{"compound": "Ca2Co2RhIr2B4", "space_group": "Fmmm", "method": "r²SCAN", "average QTAIM atomic volume of Ca [Å^3]": 12.4, "average QTAIM atomic volume of Co [Å^3]": 12.3, "average QTAIM atomic volume of Rh [Å^3]": 17.7, "average QTAIM atomic volume of Ir [Å^3]": 17.9, "average QTAIM atomic volume of B [Å^3]": 9.4}
{"compound": "RaCuFeCmO5", "space_group": "P4mm", "method": "r2SCAN+U", "average QTAIM atomic volume of Ra [Å^3]": 24.7, "average QTAIM atomic volume of Cu [Å^3]": 10.3, "average QTAIM atomic volume of Fe [Å^3]": 8.7, "average Bader volume of Cm [Å^3]": 16.1, "average QTAIM atomic volume of O [Å^3]": 12.6}
{"compound": "Mn3SiN", "space_group": "Cmcm", "method": "r²SCAN", "average QTAIM atomic volume of Mn [Å^3]": 10.5, "average QTAIM atomic volume of Si [Å^3]": 16.0, "average QTAIM atomic volume of N [Å^3]": 9.4}
{"compound": "Ti2Co5AlB2", "space_group": "P4/mbm", "method": "r²SCAN", "average QTAIM atomic volume of Ti [Å^3]": 9.0, "average QTAIM atomic volume of Co [Å^3]": 13.0, "average QTAIM atomic volume of Al [Å^3]": 5.6, "average QTAIM atomic volume of B [Å^3]": 7.8}
{"compound": "C13H8BrNO3S", "space_group": "P-1", "method": "r2SCAN+rVV10", "average QTAIM atomic volume of C [Å^3]": 10.1, "average QTAIM atomic volume of H [Å^3]": 5.8, "average QTAIM atomic volume of O [Å^3]": 16.9, "average QTAIM atomic volume of N [Å^3]": 7.3, "average QTAIM atomic volume of S [Å^3]": 25.7, "average QTAIM atomic volume of Br [Å^3]": 36.0}
{"compound": "CuGaTeSe", "space_group": "I212121", "method": "r2SCAN+rVV10", "average QTAIM atomic volume of Cu [Å^3]": 16.0, "average QTAIM atomic volume of Ga [Å^3]": 16.4, "average QTAIM atomic volume of Te [Å^3]": 35.1, "average QTAIM atomic volume of Se [Å^3]": 29.2}
{"compound": "ordered Rb0.25K0.75Br", "space_group": "Cmmm", "method": "r2SCAN+rVV10", "average QTAIM atomic volume of Rb [Å^3]": 28.6, "average QTAIM atomic volume of K [Å^3]": 22.3, "average QTAIM atomic volume of Br [Å^3]": 48.4}
{"compound": "Fe2Co3Ni4", "space_group": "C2/m", "method": "r²SCAN", "average QTAIM atomic volume of Fe [Å^3]": 10.5, "average QTAIM atomic volume of Co [Å^3]": 11.0, "average QTAIM atomic volume of Ni [Å^3]": 11.0}
{"compound": "Pd7Ga", "space_group": "Fm-3m", "method": "r²SCAN", "average QTAIM atomic volume of Pd [Å^3]": 15.1, "average QTAIM atomic volume of Ga [Å^3]": 12.1}
{"compound": "Cu2TiF8", "space_group": "C2/m", "method": "r2SCAN+U", "average QTAIM atomic volume of Cu [Å^3]": 9.1, "average QTAIM atomic volume of Ti [Å^3]": 6.5, "average QTAIM atomic volume of F [Å^3]": 13.2}
{"compound": "Y4AlTe3", "space_group": "Cmmm", "method": "r2SCAN+rVV10", "average QTAIM atomic volume of Y [Å^3]": 17.7, "average QTAIM atomic volume of Al [Å^3]": 37.4, "average QTAIM atomic volume of Te [Å^3]": 40.8}
{"compound": "TaMoTe4", "space_group": "Pmn21", "method": "r2SCAN+rVV10", "average QTAIM atomic volume of Ta [Å^3]": 15.1, "average QTAIM atomic volume of Mo [Å^3]": 16.2, "average QTAIM atomic volume of Te [Å^3]": 31.3}
{"compound": "CsBaBiI6", "space_group": "P312", "method": "r2SCAN+rVV10", "average QTAIM atomic volume of Cs [Å^3]": 41.6, "average QTAIM atomic volume of Ba [Å^3]": 30.0, "average QTAIM atomic volume of Bi [Å^3]": 24.6, "average QTAIM atomic volume of I [Å^3]": 57.5}
{"compound": "SrRh4Ge6", "space_group": "I-42m", "method": "r²SCAN", "average QTAIM atomic volume of Sr [Å^3]": 16.9, "average QTAIM atomic volume of Rh [Å^3]": 18.1, "average QTAIM atomic volume of Ge [Å^3]": 17.9}
{"compound": "NaPtCl5", "space_group": "C2/c", "method": "r2SCAN+rVV10", "average QTAIM atomic volume of Na [Å^3]": 10.2, "average QTAIM atomic volume of Pt [Å^3]": 14.4, "average QTAIM atomic volume of Cl [Å^3]": 27.7}
{"compound": "B-tantala", "method": "r²SCAN", "average QTAIM atomic volume of Ta [Å^3]": 9.2, "average QTAIM atomic volume of O [Å^3]": 13.1}
{"compound": "C38H24Co2N6O10", "space_group": "P-1", "method": "r2SCAN+rVV10", "average QTAIM atomic volume of N [Å^3]": 12.9, "average QTAIM atomic volume of H [Å^3]": 5.4, "average QTAIM atomic volume of Co [Å^3]": 10.5, "average QTAIM atomic volume of C [Å^3]": 9.4, "average QTAIM atomic volume of O [Å^3]": 15.8}
{"compound": "Mn(NH2SO3)2·4H2O", "space_group": "P21/c", "method": "r2SCAN+U+rVV10", "average QTAIM atomic volume of N [Å^3]": 14.7, "average QTAIM atomic volume of H [Å^3]": 2.1, "average QTAIM atomic volume of Mn [Å^3]": 10.0, "average QTAIM atomic volume of S [Å^3]": 3.9, "average QTAIM atomic volume of O [Å^3]": 16.6}
{"compound": "Ti3Ni2Cu3", "space_group": "P-62m", "method": "r²SCAN", "average QTAIM atomic volume of Ti [Å^3]": 9.9, "average QTAIM atomic volume of Ni [Å^3]": 15.3, "average QTAIM atomic volume of Cu [Å^3]": 15.7}
{"compound": "Cs2IF", "space_group": "P4/nmm", "method": "r2SCAN+rVV10", "average QTAIM atomic volume of Cs [Å^3]": 38.7, "average QTAIM atomic volume of I [Å^3]": 61.9, "average QTAIM atomic volume of F [Å^3]": 17.6}
{"compound": "M'-terbium tantalate", "method": "r²SCAN", "average QTAIM atomic volume of Tb [Å^3]": 13.2, "average QTAIM atomic volume of Ta [Å^3]": 9.4, "average QTAIM atomic volume of O [Å^3]": 12.9}
{"compound": "Li4Fe3Cr3Nb2O16", "space_group": "Cm", "method": "r2SCAN+U", "average QTAIM atomic volume of Li [Å^3]": 3.0, "average QTAIM atomic volume of Fe [Å^3]": 7.6, "average QTAIM atomic volume of Cr [Å^3]": 7.7, "average QTAIM atomic volume of Nb [Å^3]": 9.2, "average QTAIM atomic volume of O [Å^3]": 13.3}
{"compound": "PrPdSb", "space_group": "P63/mmc", "method": "r²SCAN", "average QTAIM atomic volume of Pr [Å^3]": 21.4, "average QTAIM atomic volume of Pd [Å^3]": 23.6, "average QTAIM atomic volume of Sb [Å^3]": 29.6}
{"compound": "UHSBr", "space_group": "R3m", "method": "r2SCAN+rVV10", "average QTAIM atomic volume of U [Å^3]": 18.2, "average QTAIM atomic volume of H [Å^3]": 6.0, "average QTAIM atomic volume of S [Å^3]": 28.6, "average QTAIM atomic volume of Br [Å^3]": 31.2}
{"compound": "Na2MgIrO4", "space_group": "P2/m", "method": "r²SCAN", "average QTAIM atomic volume of Na [Å^3]": 7.6, "average QTAIM atomic volume of Mg [Å^3]": 4.6, "average QTAIM atomic volume of Ir [Å^3]": 12.8, "average QTAIM atomic volume of O [Å^3]": 13.4}
{"compound": "Ag3SnF8", "space_group": "C222", "method": "r²SCAN", "average QTAIM atomic volume of Ag [Å^3]": 19.8, "average QTAIM atomic volume of Sn [Å^3]": 9.4, "average QTAIM atomic volume of F [Å^3]": 15.7}
{"compound": "Ba2ZnGe2O7", "space_group": "P-421m", "method": "r²SCAN", "average QTAIM atomic volume of Ba [Å^3]": 24.8, "average QTAIM atomic volume of Zn [Å^3]": 11.2, "average QTAIM atomic volume of Ge [Å^3]": 8.4, "average QTAIM atomic volume of O [Å^3]": 16.6}
{"compound": "Cs2TcO4", "space_group": "Pnma", "method": "r²SCAN", "average QTAIM atomic volume of Cs [Å^3]": 35.6, "average QTAIM atomic volume of Tc [Å^3]": 12.3, "average QTAIM atomic volume of O [Å^3]": 19.0}
{"compound": "LaScMg6", "space_group": "P4/mmm", "method": "r²SCAN", "average QTAIM atomic volume of La [Å^3]": 30.9, "average QTAIM atomic volume of Sc [Å^3]": 21.7, "average QTAIM atomic volume of Mg [Å^3]": 25.3}
{"compound": "PbGdCuSe3", "space_group": "Cmcm", "method": "r2SCAN+rVV10", "average QTAIM atomic volume of Pb [Å^3]": 24.6, "average QTAIM atomic volume of Gd [Å^3]": 16.9, "average QTAIM atomic volume of Cu [Å^3]": 14.2, "average QTAIM atomic volume of Se [Å^3]": 29.8}
{"compound": "LaYCo2Sn2C", "space_group": "Cm", "method": "r²SCAN", "average QTAIM atomic volume of La [Å^3]": 22.0, "average QTAIM atomic volume of Y [Å^3]": 16.6, "average QTAIM atomic volume of Co [Å^3]": 16.2, "average QTAIM atomic volume of Sn [Å^3]": 26.6, "average QTAIM atomic volume of C [Å^3]": 13.3}
{"compound": "CaPt4Si12", "space_group": "Im-3", "method": "r²SCAN", "average QTAIM atomic volume of Ca [Å^3]": 13.8, "average QTAIM atomic volume of Pt [Å^3]": 24.2, "average QTAIM atomic volume of Si [Å^3]": 15.2}